Simulation summary

[DSH] strontium platinum fluoride (SrPtF6) (Fm-3m, #225), +3% biaxial strain in the (001) plane: theoretical E_gap = 9.24 eV
[GGA-PBEsol] ordered Sr0.5Ca0.5O (P-3m1, #164): volume = 15.0 Å^3/atom
[BEEF-vdW] Mn2O3 (R-3c): net magnetic moment μ = 0.00 μB/atom
[GGA-PBEsol] Pb2HgO2Cl2 (C2/m): m_h* (harmonic average over directions) = 0.997 m0